Simulation summary

Crystal & System & Method & Remark & Kinetic energy (KE) of the substrate atoms at a simulation time of 1.3 fs [eV] & Kinetic energy (KE) of the substrate atoms at a simulation time of 11.6 fs [eV] & Kinetic energy (KE) of the substrate atoms at a simulation time of 22.3 fs [eV] & Kinetic energy (KE) of the substrate atoms at a simulation time of 33.4 fs [eV] & Kinetic energy (KE) of the substrate atoms at a simulation time of 46.2 fs [eV] & Kinetic energy (KE) of the substrate atoms at a simulation time of 67.8 fs [eV] \\
\hline
Si0.5Ge0.5(100)-(2×1), with one Cl on each dimer atom & one impact of a neutral 25 eV Xe atom, incident along the normal, on a line that passes 0.53 Å from Cl 2.0 Å above the top and 1.22 Å from Ge at the top, slab at 0 K, depths below the host's highest atom, negative above it & r2SCAN molecular dynamics & one trajectory, not a mean & 0.00 & 0.00 & 0.01 & 0.37 & 4.26 & 14.37 \\